MgO (Fm-3m), vanadium (V, which isn't a vacancy) on Mg's site, net spin 1 μB at charge +2 and 2 μB at charge +1 by HISS (remark: the carrier changes its orbital on the way; from an extrapolated curve; such barriers missed their lab check, and real ones can be far lower) => classical hole-capture energy barrier from the crossing of the configuration-coordinate curves, initial charge +1 0.07 eV